4H-SiC (P63mc), F on C's site next to Si on C's site by HSE06 -> transition level above valence band (+3/+1) 0.52 eV, transition level below conduction band (+3/+1) 2.62 eV, transition level above valence band (+1/0) 2.77 eV, transition level below conduction band (+1/0) 0.37 eV, transition level above valence band (0/-1) 3.02 eV, transition level below conduction band (0/-1) 0.12 eV
Ca2MoO4 (Pbca), (100) surface, ending in O over O and Ca2Mo, from the bulk band edges by r²SCAN+U -> ionization potential 4.13 eV
ordered Mg0.75Zn0.25O(010) surface (Cmmm), outermost layer MgZnO2, subsurface Mg2O2, from the bulk band edges by HSE06 -> ionization potential 6.20 eV
bcc W, diffusion of the Zn(W)-Vac(W) complex by r²SCAN -> migration barrier (in all three dimensions) 2.07 eV, top of the highest hop in which the guest moves 0.38 eV, activation energy of diffusion 5.45 eV, vacancy formation energy 3.67 eV, solute-vacancy binding energy (positive if they attract) 0.30 eV